compound & space group & method & result \\
\hline
monoclinic C$_{14}$H$_{18}$O$_{4}$ & #4 & r²SCAN+rVV10 & electron occupation of the 2p subshell per carbon atom 2.7; occupied C 2p band center relative to the valence band maximum -5.38 eV; electron occupation of the 1s subshell per hydrogen atom 0.7; occupied H 1s band center relative to the valence band maximum -5.46 eV; electron occupation of the 2p subshell per oxygen atom 4.3; occupied O 2p band center relative to the valence band maximum -4.61 eV \\
monoclinic Ga$_{3}$Ag$_{2}$Ba$_{2}$ & #12 & r2SCAN meta-GGA & electron occupation of the 4p subshell per gallium atom 2.6; band center ε_4p − E$_{F}$ of occupied Ga states -2.41 eV \\
orthorhombic Ni$_{5}$USi$_{3}$ & #62 & r2SCAN meta-GGA & electron occupation of the 3p subshell per silicon atom 3.0; band center ε_3p − E$_{F}$ of occupied Si states -4.14 eV \\
orthorhombic LuBaLiO$_{3}$ & #63 & r2SCAN meta-GGA & electron occupation of the 5p subshell per barium atom 5.9; occupied Ba 5p band center relative to the valence band maximum -11.11 eV; electron occupation of the 5d subshell per lutetium atom 1.3; occupied Lu 5d band center relative to the valence band maximum -2.27 eV; electron occupation of the 4f subshell per lutetium atom 14; occupied Lu 4f band center relative to the valence band maximum -1.70 eV \\
hexagonal Fe$_{7}$B$_{3}$ & #186 & r2SCAN meta-GGA & electron occupation of the 3d subshell per iron atom 6.7; band center ε_3d − E$_{F}$ of occupied Fe states -2.88 eV; electron occupation of the 2p subshell per boron atom 2.8; band center ε_2p − E$_{F}$ of occupied B states -4.48 eV \\
rhombohedral Ni$_{3}$Sn$_{2}$VP$_{6}$O$_{24}$ & #146 & r²SCAN+U & electron occupation of the 3d subshell per vanadium atom 2.9; occupied V 3d band center relative to the valence band maximum -3.54 eV; electron occupation of the 3p subshell per phosphorus atom 1.1; occupied P 3p band center relative to the valence band maximum -5.74 eV; electron occupation of the 2p subshell per oxygen atom 5.0; occupied O 2p band center relative to the valence band maximum -3.66 eV \\
cubic Co$_{4}$LaP$_{12}$ & #204 & r2SCAN meta-GGA & electron occupation of the 3p subshell per phosphorus atom 3.4; band center ε_3p − E$_{F}$ of occupied P states -5.36 eV \\
SrAg3As2 & C2/m & r2SCAN meta-GGA & electron occupation of the 4d subshell per silver atom 9.8; band center ε_4d − E$_{F}$ of occupied Ag states -4.93 eV; electron occupation of the 4s subshell per arsenic atom 1.8; band center ε_4s − E$_{F}$ of occupied As states -11.13 eV; electron occupation of the 4p subshell per arsenic atom 4.3; band center ε_4p − E$_{F}$ of occupied As states -3.08 eV \\
monoclinic VHf$_{2}$Ba$_{3}$O$_{9}$ & #12 & r²SCAN+U & electron occupation of the 2p subshell per oxygen atom 5.1; occupied O 2p band center relative to the valence band maximum -3.00 eV \\
monoclinic Au(H$_{5}$O$_{2}$)(NO$_{3}$)$_{4}$·H$_{2}$O & #15 & r²SCAN+rVV10 & electron occupation of the 2p subshell per oxygen atom 4.5; occupied O 2p band center relative to the valence band maximum -3.51 eV \\
monoclinic YTlGeSe$_{3}$ & #11 & r²SCAN+rVV10 & electron occupation of the 4p subshell per germanium atom 2.1; electron occupation of the 4p subshell per selenium atom 4.5; occupied Se 4p band center relative to the valence band maximum -2.49 eV \\
monoclinic InAuP$_{2}$ & #12 & r2SCAN meta-GGA & electron occupation of the 3p subshell per phosphorus atom 3.4; band center ε_3p − E$_{F}$ of occupied P states -4.23 eV \\